the reaction of TiF₄ with Si₂Cl₆ to form Ti(SiCl₃)F₃ and SiCl₃F in the gas phase was studied in transition-state theory with Eckart tunneling on ωB97M-V//ωB97X-D3(BJ) (remark: not checked against measurements; a far lower saddle may exist; another path may be far faster), where its log10 of the per-collision reaction probability at 100 °C in the high-pressure limit equals -32.5, its log10 of the per-collision reaction probability at 200 °C in the high-pressure limit equals -26.8, its log10 of the per-collision reaction probability at 300 °C in the high-pressure limit equals -23.0 and its log10 of the per-collision reaction probability at 400 °C in the high-pressure limit equals -20.4. the ligand-exchange pathway from GeCl₄ + BH₃ to GeHCl₃ + BH₂Cl in the gas phase was studied in transition-state theory with Eckart tunneling on ωB97M-V//ωB97X-D3(BJ) (remark: not checked against measurements), where its log10 of the per-collision reaction probability at 100 °C in the high-pressure limit equals -10.6, its log10 of the per-collision reaction probability at 200 °C in the high-pressure limit equals -9.1, its log10 of the per-collision reaction probability at 300 °C in the high-pressure limit equals -8.2 and its log10 of the per-collision reaction probability at 400 °C in the high-pressure limit equals -7.5. Within transition-state theory on rev-vdW-DF2//r²SCAN+rVV10, the reaction Mo(C6H6)2 → C12H11Mo* + H* (by C-H scission) at a full inhibitor layer of bis(dimethylamino)dimethylsilane (bound by SiMe2(NMe2)2 → SiC6H17N2* + ½ H2; 2.0 per nm²) on clean Mo(110) surface (1.54 nm² surface unit cell, gas-phase pressure of 10 Pa) (remark: not checked against measurements; a structure isn't fully relaxed; an unconfirmed saddle; the inhibitors move aside, over an unknown barrier; with estimated vibrations) is found to have a log10 of the reactive sticking probability at 250 °C of -16.4. the gas-phase protolysis Ni(CH2CHCH2)Cp + CH3OH → Ni(CH3O)Cp + CH3CHCH2 was studied in transition-state theory with Eckart tunneling on ωB97M-V//ωB97X-D3(BJ) (remark: this method missed its lab check on rates; needs a change of spin, so may be far slower), where its triplet-channel log_10(reaction probability per collision) at 100 °C and p → ∞ equals -11.9, its triplet-channel log_10(reaction probability per collision) at 200 °C and p → ∞ equals -10.3, its triplet-channel log_10(reaction probability per collision) at 300 °C and p → ∞ equals -9.2 and its triplet-channel log_10(reaction probability per collision) at 400 °C and p → ∞ equals -8.4.